Simulation summary

crystal & system & theory & remark & result \\
\hline
Si$_{0.5}$Ge$_{0.5}$(100) passivated with OH on the Si end and H on the Ge end of every dimer, switching sides from one dimer to the next in the row & O atom (bonded to 2 Si of the surface) of adsorbed atomic O, adsorbed at a surface density of 0.82 × 10¹⁴ per cm² & PBEsol ΔSCF on r²SCAN+rVV10 geometries & not checked against measurements; one random arrangement of the alloy; a bond of the surface opens & core-level O 1s binding-energy shift (relative to O bonded to 2 H in gaseous H2O) -4.27 eV \\
HfO$_{2}$(-111) (monoclinic, fluorinated surface, 18.3 F/nm²) & reaction Hf(CH3COO)3* + F* + CH3COOH(g) → Hf(CH3COO)4* + HF(g) at a top Hf atom (originally bonded to 6 F; already out on the surface, 6.3 Å from its lattice site), restructured surface, 1.31 nm² supercell & ωB97M-V//r²SCAN+rVV10 & not checked against measurements; crowded by its periodic images; includes a rearrangement of the surface; the surface has many rebuilt forms, and lower ones may exist; the surface is metastable, as it has a lower form & reaction energy of the ligand's uptake -0.32 eV \\